* GaN(0001), with three Cl for every four top Ga atoms, etch step *GaCl + HCl(g) → *GaCl-Cl + H (on 1 N) (HCl splitting its H-Cl bond), at a site where one N atom starts bonded to Ga at 1.93, Ga at 1.94, Ga at 1.95, Ga at 1.98 Å, 1.05 nm² cell: ωB97M-V//r²SCAN+rVV10 (remark: not checked against measurements; a higher saddle may lie on the way; a lower path may exist; the polar slab has an unscreened field; the saddle covers only a later part of the step) activation barrier (from the adsorbed state) 2.25 eV, transition-state energy (relative to the separated reactants) 2.06 eV, overall barrier (largest rise from any state to a later one) 2.25 eV
* oxygen adatom on oxygen-precovered rhodium (111) (7.9 × 10¹⁴ preadsorbed atoms/cm²), in-plane cell area 1.01 nm²: rev-vdW-DF2 (remark: this method missed its lab check on clean surfaces) formation energy (against H2O(g) and H2(g)) 1.31 eV, change in adsorption energy from the clean surface (positive if weaker) 1.10 eV
* surface reaction MoO2(CH3)I(ads) + H(ads) → MoO2I(ads) + CH4(ads) on Mo(110): harmonic transition-state theory on RPBE//rev-vdW-DF2 (remark: a bond is so stretched that an adsorbate may be little more than its pieces; the saddle is only one stage's, and another may be higher; DFT didn't follow the whole path) log10 of the backward rate constant in s⁻¹ (300 °C, per site at unit coverages) 4.6
* Al1 Rh1 (Pm-3m, cubic), freestanding 1.05-nm-thick (110)-oriented thin film, slab of 5 atomic layers, ordered H adlayer (8 atoms/nm²) on the top surface: PBEsol on rescaled r²SCAN geometries density of states at the Fermi level (per atom of the conductor) 0.286 states/(eV atom)
* polar orthorhombic (Pca21) ZrO2 with Ta on 12.5% of the cation sites and N on 6.25% of the anion sites, stress-free, one quasi-random Zr28Ta4O60N4 cell: r²SCAN+rVV10 (remark: not checked against measurements) Hill bulk modulus 217 GPa, Hill shear modulus 111 GPa
* gas-phase dissociative electron attachment e⁻ + Al(CH2SiMe3)Cl2 → Al(CH2SiMe3)Cl⁻ + Cl: B2GP-PLYP-D3(BJ)//ωB97X-D3(BJ) (remark: not checked against measurements) thermochemical threshold energy at 0 K 3.47 eV
* monoclinic ZrO2(-111), hydroxylated (4.5 bridging OH per nm²), reaction O-H* + HfCp(NMe2)3 → O-Hf(C5H5)(NMe2)2* + HNMe2 (HfCp(NMe2)3 = (cyclopentadienyl)tris(dimethylamido)hafnium), A = 1.33 nm² per cell: HSE06-D3(BJ)//r²SCAN+rVV10 (remark: not checked against measurements) reaction energy (from the separated reactants to the adsorbed products) -4.55 eV, reaction energy (from the separated reactants to the separated products) -3.13 eV, desorption energy of the gaseous product 1.42 eV
* non-polar orthorhombic (Pbcn) HfO2 with In on 6.25% of the cation sites and Nb on 6.25% of the cation sites, stress-free, one quasi-random Hf28In2Nb2O64 cell: DFT (r2SCAN) (remark: not checked against measurements) energy relative to the polar Pca21 phase 5.7 meV per formula unit
* Cl-passivated Si(001)-(2×1) with rebonded SB step edges, reaction SiH4(g) + Cl* → H* + SiH3Cl(g) (exchange with a surface group; the two bonds swap partners) at a surface Si atom that is rebonded to a step, A = 4.73 nm² per surface cell: rev-vdW-DF2//r²SCAN+rVV10 (remark: not checked against measurements) activation barrier (from the adsorbed state) 1.55 eV, transition-state energy (relative to the separated reactants) 1.31 eV, reverse barrier (from the adsorbed products) 1.33 eV, overall barrier (largest rise from any state to a later one, desorption included) 1.55 eV
* AlCl3 on the bare (110) surface of rutile GeO2, coverage 0.93 × 10¹⁴ cm⁻², molecular state: ωB97M-V//r²SCAN+rVV10 (remark: not checked against measurements; depends on the slab's thickness; counts from the monomer, though the vapour can be largely dimers) adsorption energy (negative if bound) -2.79 eV
* YCu (Pm-3m): DFT-PBEsol lattice constant a 3.425 Å; vs expt.: a = 3.477 Å (CsCl type)
* neutral Y atom interacting with a neutral La atom in vacuum, lowest-energy electronic solution found: scalar-relativistic r²SCAN energy of the next electron configuration found above the lowest (1.8 Å apart) 0.28 eV, energy of the next electron configuration found above the lowest (2 Å apart) 0.02 eV, energy of the next electron configuration found above the lowest (2.2 Å apart) 0.20 eV, energy of the next electron configuration found above the lowest (2.4 Å apart) 0.02 eV
* SiOCH model surface of methylated a-SiO2 (2.8 Si-CH3/nm², 1.4 OH/nm²), bis(cyclopentadienyl)ruthenium adsorbed on a full inhibitor layer of (dimethylamino)trimethylsilane (bound by SiMe3(NMe2) + H* → SiC3H9* + C2H7N; 0.7 per nm²), A = 1.45 nm², P = 10 Pa: transition-state theory on HSE06-D3(BJ)//r²SCAN+rVV10 (remark: not checked against measurements; one patch of a glass that a learned potential made; the slab may have a lower form; with estimated vibrations) log10 of the equilibrium fractional coverage by the intact molecule, ignoring reactions (250 °C) -6.4
* a-In–Ga–Zn–O with cation ratio In:Ga:Zn = 1:2:1, Zn atom (bonded to 4 O; 2.83 Å from the defect) at interstitial H (charge -1; as H on metal; nearest metals Zn at 1.8 Å, In at 1.9 Å, Zn at 2.8 Å, Ga at 3.0 Å and Zn at 3.2 Å): LAK on r²SCAN geometries (remark: such values missed their lab check; a learned potential made the glass; usually not the lowest form at this charge; includes a lasting rearrangement of the glass) quadrupole coupling C_Q of ⁶⁷Zn -21.0 MHz
* surface reaction CHC(O)CHCO(ads) + O(ads) → CC(O)CHCO(ads) + OH(ads) on Ru(10-11): RPBE//rev-vdW-DF2 (remark: not checked against measurements) reaction energy (each species adsorbed separately) 0.30 eV
* bare, unpassivated amorphous InGaZnO4, surface In atom (bonded to 4 O, and to Cl of the adsorbate; 1.2 Å below the adsorbate-free surface's top heavy atom) beside intact adsorbed MoO2Cl2, coverage = 0.86/nm2: r²SCAN ΔSCF on r²SCAN+rVV10 geometries (remark: its lab check passed, but had no case like this; one small patch, and a learned potential made the glass; partly dissociated, with a bond stretched by over 18%; its calibration, in a metal, may not carry over; at best metastable, as a reacted form is lower) core-level In 3d5/2 binding energy (from the vacuum level of the adsorbate-free surface, calibrated to one measured line) 450.83 eV
* gas-phase dissociative ionization e⁻ + Si(NMe2)2(OEt) → Si(NMe2)(OEt) + NMe2⁺ + 2 e⁻: PBE0-D3(BJ)//ωB97X-D3(BJ) (remark: not checked against measurements; a ground state's spin is unsure; the ion is taken intact, though it has a lower isomer) thermochemical threshold energy at 0 K 10.59 eV
* Si–H bond breaking by F⁻ attack on Si(GeH3)(OH)2-H in water (cluster model for SiGe), with 3 extra explicit water molecules and 1 M etchant, via an associative route: ωB97M-V/C-PCM//B3LYP-D4 (remark: this method missed its lab check) Gibbs energy of the reactant complex relative to the separated reactants (25 °C) 11.3 kJ/mol, Gibbs energy of the first transition state relative to the separated reactants (Si-F forms, 25 °C) 29.4 kJ/mol, Gibbs energy of the first intermediate relative to the separated reactants (adduct, 25 °C) 14.8 kJ/mol, Gibbs energy of the second transition state relative to the separated reactants (Si-H breaks, 25 °C) 58.5 kJ/mol, Gibbs energy of the second intermediate relative to the separated reactants (with the bond broken and a new group on the center, 25 °C) 48.2 kJ/mol, Gibbs energy of the third transition state relative to the separated reactants (H transfer, 25 °C) 57.4 kJ/mol
* neutral Mg atom interacting with a neutral Ta atom in vacuum, lowest electronic state found, relative to the separated-atom limit: scalar-relativistic CCSD(T) (remark: not checked against measurements; lacks spin-orbit coupling, which matters here) interaction energy (0.9 Å apart) 161.3 eV, interaction energy (1 Å apart) 108.0 eV, interaction energy (1.1 Å apart) 71.67 eV, interaction energy (1.2 Å apart) 47.70 eV, interaction energy (1.3 Å apart) 32.34 eV, interaction energy (1.4 Å apart) 22.37 eV
* clean W(110), C atom (in C2H5; bonded to 3 H and C, and to W of the surface) of reacted EtI (split into C2H5 (on W) and I (on W)), coverage = 0.88/nm2: PBEsol ΔSCF on r²SCAN+rVV10 geometries (remark: its lab check passed, but had no case like this; other products may be lower) core-level C 1s binding energy (from the Fermi level, calibrated to one measured line) 285.20 eV
* clean (110) surface of RuAl, C atom (bonded to 2 H and 2 C; one of 2 alike) of intact adsorbed BuSH, coverage = 1.00/nm2: PBEsol ΔSCF on r²SCAN+rVV10 geometries (remark: its lab check passed, but had no case like this; at best metastable, as a reacted form is lower; the hole is probably overscreened in this small cell; a charge-transfer final state, so the main line may lie higher) core-level C 1s binding energy (from the Fermi level, calibrated to one measured line) 285.39 eV
* the gas-phase protolysis ZrCl4 + CH3OH → Zr(CH3O)Cl3 + HCl: r²SCAN-D4//ωB97X-D3(BJ) (remark: the same calculation in ωB97M-V missed its lab check on transition metals' reaction enthalpies) reaction enthalpy at 298 K -5.3 kJ/mol
* MgAu2Ga (P63/mmc): hybrid DFT (HSE06) (remark: not checked against measurements) Fermi surface area summed over both spins 21.9 Å⁻², mean Fermi velocity 13.5 ×10⁵ m/s, density of states at the Fermi level 0.194 states/(eV atom)
* La1 Os1 Si3 (I4mm, tetragonal), r2SCAN-relaxed structure: LAK ballistic conductance per area (across the (001) plane) 0.521 ×10¹⁵ S/m², ballistic conductance per area (across the (100) plane) 0.369 ×10¹⁵ S/m², ballistic conductance per area (across the (110) plane) 0.356 ×10¹⁵ S/m², ballistic conductance per area (across the (101) plane) 0.399 ×10¹⁵ S/m², ballistic conductance per area (across the (111) plane) 0.375 ×10¹⁵ S/m²